Calculated properties

At the r2SCAN+rVV10 shifted to the HSE06 gap level, the cesium strontium protactinium selenide Cs2SrPaSe4 in P2/m, #10 shows a refractive index at long wavelengths of 2.11, an electronic permittivity of 4.45, a refractive index at 589 nm of 2.20, a birefringence at long wavelengths of 0.083, a birefringence at 589 nm of 0.108 and an onset of direct absorption at 1 per μm of 2.49 eV.

According to r2SCAN+U+rVV10 shifted to the HSE06 gap, the barium manganese bromide BaMnBr5 in C2/c, #15 has a refractive index at long wavelengths of 2.28, an electronic permittivity of 5.22, a refractive index at 589 nm of 2.54, a birefringence at long wavelengths of 0.449, a birefringence at 589 nm of 0.937 and an onset of direct absorption at 1 per μm of 1.51 eV.

At the r2SCAN+rVV10 shifted to the HSE06 gap level, the rubidium neptunium selenide Rb3NpSe4 in P2/c, #13 shows a refractive index at long wavelengths of 2.71, an electronic permittivity of 7.36, a refractive index at 589 nm of 1.93, a birefringence at long wavelengths of 0.762, a birefringence at 589 nm of 0.596 and an onset of direct absorption at 1 per μm of 1.07 eV.

As measured, ZnO (hexagonal) has a refractive index of 2.01 (powder, pigment). As measured, ZnO (wurtzite, P63mc) has an electronic permittivity of 3.75. As measured, ZnO (zincite, P63mc) has a size of the birefringence of 0.016 (at 589 nm, uniaxial positive). According to r2SCAN shifted to the HSE06 gap, the zinc oxide ZnO in P6_3mc, #186 has a refractive index at long wavelengths of 1.96, an electronic permittivity of 3.83, a refractive index at 589 nm of 2.08, a birefringence at long wavelengths of 0.003, a birefringence at 589 nm of 0.000 and an onset of direct absorption at 1 per μm of 2.45 eV.

At the r2SCAN shifted to the HSE06 gap level, K2MgC2O6 in R-3m, #166 shows a refractive index at long wavelengths of 1.59, an electronic permittivity of 2.52, a refractive index at 589 nm of 1.60, a birefringence at long wavelengths of 0.149, a birefringence at 589 nm of 0.157 and a Abbe number of 74.

According to r2SCAN shifted to the HSE06 gap, the magnesium niobium rhodium antimonide MgNb2Rh3Sb3 in Cc, #9 has a refractive index at long wavelengths of 4.02, an electronic permittivity of 16.2, a refractive index at 589 nm of 5.46, a birefringence at long wavelengths of 0.012, a birefringence at 589 nm of 0.235 and an onset of direct absorption at 1 per μm of 1.74 eV.

At the r2SCAN+U shifted to the HSE06 gap level, CuV2O10P2 in P2_1/c, #14 shows a refractive index at long wavelengths of 1.91, an electronic permittivity of 3.64, a refractive index at 589 nm of 1.97, a birefringence at long wavelengths of 0.211, a birefringence at 589 nm of 0.231 and a Abbe number of 13.

At the r2SCAN shifted to the HSE06 gap level, the yttrium copper sulfide YCu3S3 in R-3, #148 shows a refractive index at long wavelengths of 2.81, an electronic permittivity of 7.91, a refractive index at 589 nm of 3.13, a birefringence at long wavelengths of 0.139, a birefringence at 589 nm of 0.237 and an onset of direct absorption at 1 per μm of 2.69 eV.

According to r2SCAN shifted to the HSE06 gap, the thallium copper indium fluoride Tl2CuInF6 in Fm-3m, #225 has a refractive index at long wavelengths of 1.96, an electronic permittivity of 3.84, a refractive index at 589 nm of 2.17, an onset of direct absorption at 1 per μm of 2.47 eV, a computed onset above band gap of 0.26 eV and an onset of direct absorption at 10 per μm of 2.81 eV.

At the r2SCAN shifted to the HSE06 gap level, ordered Hf0.25Ti0.75O2 in P-1, #2 shows a refractive index at long wavelengths of 2.35, an electronic permittivity of 5.52, a refractive index at 589 nm of 2.43, a birefringence at long wavelengths of 0.118, a birefringence at 589 nm of 0.137 and a Abbe number of 23.

According to r2SCAN+rVV10 shifted to the HSE06 gap, the cesium thallium selenide CsTlSe in P4/nmm, #129 has a refractive index at long wavelengths of 2.57, an electronic permittivity of 6.58, a refractive index at 589 nm of 2.94, a birefringence at long wavelengths of 0.031, a birefringence at 589 nm of 0.076 and an onset of direct absorption at 1 per μm of 1.62 eV.

At the r2SCAN+rVV10 shifted to the HSE06 gap level, C8H18N2NiS2 in Pc, #7 shows a refractive index at long wavelengths of 1.75, an electronic permittivity of 3.05, a refractive index at 589 nm of 1.78, a birefringence at long wavelengths of 0.138, a birefringence at 589 nm of 0.155 and a Abbe number of 35.

According to r2SCAN shifted to the HSE06 gap, the rubidium cerium uranium oxide Rb2CeU3O12 in R-3m, #166 has a refractive index at long wavelengths of 1.97, an electronic permittivity of 3.87, a refractive index at 589 nm of 2.04, a birefringence at long wavelengths of 0.028, a birefringence at 589 nm of 0.025 and a Abbe number of 18.

According to r2SCAN+rVV10 shifted to the HSE06 gap, C36H34N2 in P-1 has a refractive index at long wavelengths of 1.88, an electronic permittivity of 3.53, a refractive index at 589 nm of 2.02, a birefringence at long wavelengths of 0.453, a birefringence at 589 nm of 0.700 and an onset of direct absorption at 1 per μm of 2.91 eV.

At the r2SCAN shifted to the HSE06 gap level, LaPdSbO6 in P312 shows a refractive index at long wavelengths of 2.16, an electronic permittivity of 4.67, a refractive index at 589 nm of 2.25, a birefringence at long wavelengths of 0.117, a birefringence at 589 nm of 0.141 and a Abbe number of 17.

According to r2SCAN+rVV10 shifted to the HSE06 gap, the bismuth indium sulfide BiInS3 in Ama2, #40 has a refractive index at long wavelengths of 2.94, an electronic permittivity of 8.65, a refractive index at 589 nm of 3.32, a birefringence at long wavelengths of 0.102, a birefringence at 589 nm of 0.170 and an onset of direct absorption at 1 per μm of 2.41 eV.

At the r2SCAN+rVV10 shifted to the HSE06 gap level, Au2Rb2P2S6 in C2/m, #12 shows a refractive index at long wavelengths of 2.29, an electronic permittivity of 5.22, a refractive index at 589 nm of 2.41, a birefringence at long wavelengths of 0.128, a birefringence at 589 nm of 0.147 and an onset of direct absorption at 1 per μm of 2.69 eV.

According to r2SCAN shifted to the HSE06 gap, Sr2Ta2O7 in Cmc21 has a refractive index at long wavelengths of 1.99, an electronic permittivity of 3.95, a refractive index at 589 nm of 2.03, a birefringence at long wavelengths of 0.048, a birefringence at 589 nm of 0.052 and a Abbe number of 33.

At the r2SCAN shifted to the HSE06 gap level, K3CmF8 in I4/mmm shows a refractive index at long wavelengths of 1.82, an electronic permittivity of 3.31, a refractive index at 589 nm of 1.63, a birefringence at long wavelengths of 0.095, a birefringence at 589 nm of 0.889 and an onset of direct absorption at 1 per μm of 1.16 eV.

According to r2SCAN+rVV10 shifted to the HSE06 gap, C20H18N2O8 in P-1, #2 has a refractive index at long wavelengths of 1.81, an electronic permittivity of 3.29, a refractive index at 589 nm of 1.89, a birefringence at long wavelengths of 0.646, a birefringence at 589 nm of 0.774 and a Abbe number of 13.

At the r2SCAN+rVV10 shifted to the HSE06 gap level, the barium gadolinium gold telluride BaGdAuTe3 in Cmcm, #63 shows a refractive index at long wavelengths of 2.99, an electronic permittivity of 8.94, a refractive index at 589 nm of 3.55, a birefringence at long wavelengths of 0.093, a birefringence at 589 nm of 0.200 and an onset of direct absorption at 1 per μm of 1.60 eV.

At the r2SCAN+rVV10 shifted to the HSE06 gap level, NbHBr6 in P-1, #2 shows a refractive index at long wavelengths of 2.35, an electronic permittivity of 5.52, a refractive index at 589 nm of 2.74, a birefringence at long wavelengths of 0.428, a birefringence at 589 nm of 0.680 and an onset of direct absorption at 1 per μm of 2.35 eV.

According to r2SCAN shifted to the HSE06 gap, monoclinic AlNbO4 in C2/m has a refractive index at long wavelengths of 1.97, an electronic permittivity of 3.88, a refractive index at 589 nm of 2.01, a birefringence at long wavelengths of 0.076, a birefringence at 589 nm of 0.080 and a Abbe number of 34.

According to r2SCAN shifted to the HSE06 gap, the strontium aluminum hydride SrAl2H8 in C2/m, #12 has a refractive index at long wavelengths of 1.79, an electronic permittivity of 3.21, a refractive index at 589 nm of 1.83, a birefringence at long wavelengths of 0.030, a birefringence at 589 nm of 0.032 and a Abbe number of 27.

At the r2SCAN shifted to the HSE06 gap level, Nd3SbO7 in Cmcm shows a refractive index at long wavelengths of 1.97, an electronic permittivity of 3.89, a refractive index at 589 nm of 2.01, a birefringence at long wavelengths of 0.019, a birefringence at 589 nm of 0.020 and a Abbe number of 42.

According to r2SCAN+U shifted to the HSE06 gap, the sodium iron fluoride Na5Fe3F14 in P2_1/c, #14 has a refractive index at long wavelengths of 1.46, an electronic permittivity of 2.13, a refractive index at 589 nm of 1.47, a birefringence at long wavelengths of 0.013, a birefringence at 589 nm of 0.014 and a Abbe number of 43.

At the r2SCAN shifted to the HSE06 gap level, AuCuSe3S in P2_1/m, #11 shows a refractive index at long wavelengths of 3.79, an electronic permittivity of 14.4, a refractive index at 589 nm of 3.96, a birefringence at long wavelengths of 0.757, a birefringence at 589 nm of 1.000 and an onset of direct absorption at 1 per μm of 1.27 eV.

According to r2SCAN+rVV10 shifted to the HSE06 gap, NaAg2CeCl8 in P2/m has a refractive index at long wavelengths of 3.18, an electronic permittivity of 10.1, a refractive index at 589 nm of 2.01, a birefringence at long wavelengths of 2.291, a birefringence at 589 nm of 0.027 and an onset of direct absorption at 1 per μm of 0.47 eV.

At the r2SCAN+rVV10 shifted to the HSE06 gap level, the lead gold iodide Pb2AuI7 in P-1, #2 shows a refractive index at long wavelengths of 2.81, an electronic permittivity of 7.87, a refractive index at 589 nm of 2.92, a birefringence at long wavelengths of 0.832, a birefringence at 589 nm of 1.099 and an onset of direct absorption at 1 per μm of 1.53 eV.

At the r2SCAN+U shifted to the HSE06 gap level, the francium uranium fluoride FrUF6 in R-3, #148 shows a refractive index at long wavelengths of 1.55, an electronic permittivity of 2.39, a refractive index at 589 nm of 1.56, a birefringence at long wavelengths of 0.019, a birefringence at 589 nm of 0.020 and a Abbe number of 59.

At the r2SCAN+U shifted to the HSE06 gap level, Ra2HoCu2CoO7 in Pmmm shows a refractive index at long wavelengths of 2.46, an electronic permittivity of 6.06, a refractive index at 589 nm of 3.01, a birefringence at long wavelengths of 0.430, a birefringence at 589 nm of 0.933 and an onset of direct absorption at 1 per μm of 2.29 eV.

According to r2SCAN shifted to the HSE06 gap, the lithium copper indium sulfide LiCuIn2S4 in I-4, #82 has a refractive index at long wavelengths of 2.40, an electronic permittivity of 5.76, a refractive index at 589 nm of 2.71, a birefringence at long wavelengths of 0.038, a birefringence at 589 nm of 0.068 and an onset of direct absorption at 1 per μm of 2.02 eV.